First-principles data

orthorhombic TaVO5 (#62) was studied in r²SCAN, where its stiffness coefficient c11 equals 197 GPa, its stiffness coefficient c12 equals 85.6 GPa, its stiffness coefficient c13 equals 94.9 GPa, its stiffness coefficient c22 equals 202 GPa, its stiffness coefficient c23 equals 96.7 GPa and its stiffness coefficient c33 equals 164 GPa.
monoclinic K3Sr2USe6 (#12) was studied in r²SCAN+rVV10 shifted to the HSE06 gap, where its refractive index n for 589 nm light polarised normal to (001) equals 2.29, its refractive index n along [010] at λ = 589 nm equals 2.40 and its refractive index along the a axis at 589 nm equals 2.40.
orthorhombic Sc4SnS2 (#63) was studied in r²SCAN, where its free-carrier plasma frequency equals 2.74 eV, its RMS Fermi velocity equals 3.12 ×10⁵ m/s, its λ × ρ_0 equals 21.3 ×10⁻¹⁶ Ω m², its smallest intraband plasma frequency equals 2.16 eV, its ħω_p (max) equals 3.36 eV and its ρλ along the most favorable axis equals 14.2 ×10⁻¹⁶ Ω m².
Within HSE06, rhombohedral NaLi6SbO6 (#166) is found to have a computed minimum direct band gap of 4.68 eV, a computed fundamental gap including spin–orbit effects of 4.68 eV and a computed lowest direct energy gap with spin–orbit effects of 4.68 eV.
Within r²SCAN, monoclinic SrIn2Sn3 (#15) is found to have a volumetric mass density of 6.55 g/cm^3.
Within HSE06, La3Cu2CoO9 (P-3m1) is found to have a maximum absolute local magnetic moment on Co (atomic-sphere integration) of 1.41 μ_B, a maximum absolute local magnetic moment on Cu (atomic-sphere integration) of 0.88 μ_B and a maximum absolute local magnetic moment on O (atomic-sphere integration) of 0.22 μ_B.
Within r²SCAN, hexagonal Y3RhPt2Zn3 (#189) is found to have a CIE 1976 lightness of 76, a color coordinate a* of 11, a b* of 2 and a chroma in the CIE L*a*b* colour space of 11.
Within r²SCAN, tetragonal Ba2MgIn3Al4 (#115) is found to have an average volume per atom of 26.6 Å³/atom.